Task: estimate the LDA result for Al at the Ga position (Al(Ga)) in Y2GaSnGe (space group P21/m, monoclinic) (substitution level 1/6).
Answer: density of states within about 0.4 eV of the Fermi energy 0.549 states/eV per atom

Task: estimate the r2SCAN result for a (110) slab of AgCu (space group P4/mmm, tetragonal) (film thickness 4.1 Å).
Answer: E_surf 1.24 J m-2

Task: estimate the PBEsol result for P at the Se position (P(Se)) in Na3NbS2Se2 (space group Fmm2, orthorhombic) (substitution level 1/8) (remark: doubtful: the moment doesn't fit the electron count, so bands are partly filled on this k-mesh).
Answer: M_tot per cell 0.847 Bohr magnetons and largest local spin magnetic moment μ_spin 0.253 Bohr magnetons

Task: estimate the HSE12s result for a (10-10) slab of Ni6Ge2Si (space group P-62m, hexagonal) (film thickness 5.6 Å).
Answer: density of states within about 0.2 eV of the Fermi energy 0.251 states/eV per atom

Task: estimate the LDA result for a (100) film of HgTlCl (about 9 Å thick (on the ordered crystal's own axes), with I for the outermost Cl).
Answer: EA 4.37 eV

Task: estimate the HSE12 result for a (010) slab of TiCoAl4 (space group Amm2, orthorhombic) (film thickness 3.9 Å).
Answer: work function φ 4.39 eV

Task: estimate the BEEF-vdW result for Hg at the Na position (Hg(Na)) (6-fold site) in Na5LaW4O16 (space group I41/a, tetragonal) (substitution level 1/10).
Answer: M_tot per cell 0.998 Bohr magnetons and largest local spin magnetic moment μ_spin 0.412 Bohr magnetons

Task: estimate the HSE06 result for neutral antisite Mg on the Ni sublattice (Mg(Ni)) in MgNi4As2 (space group P42/mnm, tetragonal) (28 atoms per supercell).
Answer: density of states within about 0.4 eV of the Fermi energy 0.395 states/eV per atom

Q: What does r2SCAN give for the neutral N interstitial (N(i)) in Sr2Au3CuGa4 (space group C222, orthorhombic) (pure-element reservoirs, 30-atom supercell)?
A: The ΔEf is 0.53 eV.

Q: What does PBEsol give for a (110) film of ScAg8Zn2 (about 8 Å thick (on the ordered crystal's own axes))?
A: The work function φ is 4.41 eV.

Task: estimate the r2SCAN result for a neutral La vacancy defect (Vac(La)) (site 3 of 4) in La2BiO5 (space group C2, monoclinic) (32 atoms per supercell).
Answer: mean outward relaxation of the nearest neighbours around the defect 0.420 Å and max. displacement of host atoms 1.596 Å

Q: What does GAM give for a (100) slab of KPrTe4 (space group P4/nbm, tetragonal) (film thickness 10.2 Å)?
A: The work function φ is 4.35 eV.

Task: estimate the r2SCAN result for In at the Sn position (In(Sn)) in Ti2NbSn (space group Fm-3m, cubic) (substitution level 1/8).
Answer: substitution energy 0.54 eV

Q: What does r2SCAN give for Hf2Pt3 (space group I4/mmm, tetragonal)?
A: The lattice parameter along the a axis is 3.460 Å, the length of lattice vector c is 14.71 Å, the mass density is 17.77 g/cm³, the avg. NN distance rNN is 2.764 Å and the minimum nearest-neighbour distance is 2.740 Å.

Q: What does r2SCAN give for a (11-20) slab of CaBi2O6 (space group P-31m, trigonal) (film thickness 5.5 Å)?
A: The E_surf is 1.11 J m-2.

Task: estimate the SCAN result for a (11-20) slab of Ca2TeCl2 (space group P-3m1, trigonal) (film thickness 9.0 Å).
Answer: EA 1.83 eV

Task: estimate the r2SCAN result for C at the N position (C(N)) in tricobalt nitride (space group P6322, hexagonal) (substitution level 1/6).
Answer: density of states within about 0.4 eV of the Fermi energy 1.035 states/eV per atom, degree of spin polarisation around EF -68.86 %, M_tot per cell 22.79 Bohr magnetons and largest local spin magnetic moment μ_spin 1.354 Bohr magnetons

Task: estimate the AM05 result for Co4AgSe8 (space group I-4m2, tetragonal).
Answer: density of states within about 0.4 eV of the Fermi energy 0.626 states/eV per atom

Task: estimate the r2SCAN result for Te at the Se position (Te(Se)) in Ag2CdSiS2Se2 (space group C2, monoclinic) (substitution level 1/8).
Answer: lattice parameter along the a axis 13.08 Å, lattice parameter b 5.705 Å, length of lattice vector c 5.714 Å, average distance from the dopant atom to the nearest neighboring atom 2.510 Å and relative change in volume per atom 1.260 %

Task: estimate the r2SCAN result for a (110) slab of Y2IrIn (space group P4/mmm, tetragonal) (film thickness 7.3 Å).
Answer: density of states within about 0.2 eV of the Fermi energy 0.772 states/eV per atom

Q: What does PBEsol give for Na8SbSe7 (space group P-6m2, hexagonal) (small pair separation) (remark: doubtful)?
A: The pair interaction energy E_int (negative values indicate attraction) is -0.070 eV.

Q: What does r²SCAN+D3(BJ)-ATM give for a freestanding sheet of W2ReS3Se3 (space group Cm, monoclinic) (2L)?
A: The density of states within about 0.2 eV of the Fermi energy is 0.446 states/eV per atom.

Q: What does PBEsol give for the (100) surface of Nb7Mo (space group I4/mmm) (6.9 Å film)?
A: The E_surf is 2.47 J m-2.

Task: estimate the HSE06 result for B at the C position (B(C)) (site 2 of 2) in HfNb2Ti3C6 (space group C2/m, monoclinic) (substitution level 1/18) (remark: doubtful: it includes the strain energy of another functional's geometry).
Answer: substitution energy 0.61 eV

Q: What does r²SCAN+SOC give for a (010) slab of LaRhSi2 (space group P21/m, monoclinic) (film thickness 8.2 Å) (remark: doubtful: it includes the strain energy of another functional's geometry)?
A: The E_surf is 1.27 J m-2.

Task: estimate the r2SCAN result for a (001) slab of orthorhombic europium(II) iodide (space group Pbca, orthorhombic) (film thickness 8.1 Å).
Answer: largest local spin magnetic moment μ_spin 6.986 Bohr magnetons

Task: estimate the MGGAC result for a slab cut parallel to the (0001) plane of NbAu4 (roughly 12 Å in thickness, a {111} face of the cubic parent, outermost gold substituted with mercury).
Answer: work function φ 4.30 eV

Task: estimate the vdW-DF3-opt2 result for a (100) slab of RbLiBr2 (space group Immm, orthorhombic) (film thickness 4.3 Å) (remark: doubtful: it includes the strain energy of another functional's geometry).
Answer: E_surf 0.24 J m-2

Task: estimate the PBEsol result for a (100) slab of MgTi2Ga2 (space group P4/mbm, tetragonal) (film thickness 6.9 Å).
Answer: density of states within about 0.2 eV of the Fermi energy 1.071 states/eV per atom

Task: estimate the r2SCAN result for Ge at the Ga position (Ge(Ga)) (next to 2 As and 2 P) in InGa3PAs3 (space group Amm2, orthorhombic) (substitution level 1/12).
Answer: lattice parameter along the a axis 4.065 Å, lattice parameter b 8.118 Å, length of lattice vector c 11.51 Å, average of the 4 shortest interatomic distances from the doping site 2.535 Å and relative change in volume per atom 1.012 %

Q: What does mBJ give for cinnabar-type HgSe (space group P3221)?
A: The calculated largest Eg near the Fermi energy is 1.434 eV and the calculated HOMO-LUMO gap is 1.434 eV.
Experiment gives HgSe (F-43m) a band gap of 0.0 eV (zero-gap material).

Task: estimate the AM05 result for Bi at the S position (Bi(S)) (site 1 of 4) in RbSbS2 (space group P-1, triclinic) (substitution level 1/16).
Answer: M_tot per cell 1.001 Bohr magnetons and largest local spin magnetic moment μ_spin 0.362 Bohr magnetons